Calculated properties

[r²SCAN] In5Al2PAs6 (space group Imm2), neutral H interstitial, 28-atom cell (remark: doubtful: the moment doesn't fit the electron count, so bands are partly filled on this k-mesh): net spin moment of the cell = 0.667 μB, largest spin moment on one atom = 0.038 μB
[GGA-PBEsol] Sr3GeO5 (space group P-43m), point defect Al_Ge, 1 of 4 replaced: net spin moment of the cell = 1 μB, largest spin moment on one atom = 0.228 μB
[LDA] ordered Cs0.5Rb0.5SbS2 (space group C2), point defect Va_Sb⁰ (2-fold site), simulation box of 32 atoms (remark: doubtful): net spin moment of the cell = 0.000 μB, largest spin moment on one atom = 0.000 μB
[GGA-PBEsol] barium tungsten oxide Ba2WO5 (space group Pnma), point defect Er_Ba (site 1 of 2), 1 of 8 replaced (remark: doubtful): net spin moment of the cell = 2.5 μB, largest spin moment on one atom = 2.468 μB
[r²SCAN] LiO (space group C2/m), Mg substituting for Li, 4.17% Mg: net spin moment of the cell = 1 μB, largest spin moment on one atom = 0.472 μB
[mTASK] cesium indium bromide CsInBr3 (space group R-3), point defect Ge_In (site 1 of 2), 1 of 6 replaced (remark: doubtful: the moment doesn't fit the electron count, so bands are partly filled on this k-mesh): net spin moment of the cell = 0.556 μB, largest spin moment on one atom = 0.066 μB
[PBEsol+U] akimotoite (MgSiO3), point defect Cr_Si, 1 of 8 replaced: net spin moment of the cell = 2 μB, largest spin moment on one atom = 2.171 μB
[r²SCAN] ordered Ga0.25Al0.75P0.75As0.25 (space group Amm2), point defect Ga_As⁰, simulation box of 32 atoms (remark: doubtful: the moment doesn't fit the electron count, so bands are partly filled on this k-mesh): net spin moment of the cell = 1.332 μB, largest spin moment on one atom = 0.240 μB
[r2SCAN+D3(BJ)-ATM] HfVSi2O7 (space group C2), point defect N_O (site 1 of 4), 1 of 21 replaced: net spin moment of the cell = 8 μB, largest spin moment on one atom = 2.214 μB
[MS1] Cs3Rb2AuBi2 intermetallic (space group R-3m), point defect Va_Cs⁰ (next to 6 Bi, 2 Cs and 6 Rb), simulation box of 32 atoms: net spin moment of the cell = 0.998 μB, largest spin moment on one atom = 0.046 μB
[HSE12] niobium vanadium oxide NbV3O8 (space group Cm), point defect Fe_V (site 2 of 3), 11.1% Fe doping: net spin moment of the cell = 13 μB, largest spin moment on one atom = 3.452 μB
[HSE] Sc2MnPt9 intermetallic (space group P4/mmm), point defect N_i⁰, simulation box of 24 atoms: net spin moment of the cell = 11.9 μB, largest spin moment on one atom = 4.340 μB